DFT results

With HSE06 on r2SCAN geometries, we obtain for an O atom (bonded to 2 In and 1 Zn; 2.77 Å from the defect) at an O vacancy holding two H (charge 0; as two H on metals; the missing O was bonded to 1 In, 1 Ga and 1 Zn; nearest metals Ga at 1.7 Å, Zn at 1.8 Å, In at 2.7 Å, Zn at 2.8 Å and In at 3.5 Å) in amorphous InGaZnO4 with a low mass density of 5.24 g cm⁻³ (remark: such values missed their lab check; a learned potential made the glass; the sign means little, as η is near 1) a ¹⁷O quadrupolar coupling constant C_Q of -6.08 MHz.